CoNiSb4V2 (P-3m1) by PBEsol+DMFT -> computed band gap 0.0 eV
AgAsAu2Te4 (I-42m) by SG4 -> mean atomic volume 30 Å³ per atom
Co7Nb2 (C2/m), biaxial ε∥ = +1.6%, (100) plane by PBEsol+SOC -> net magnetization 0.7 μB per atom
C5Sn4W (P3m1) by PBEsol+SOC -> average DOS within approximately ±0.2 eV of the Fermi level 0.224 states/eV per atom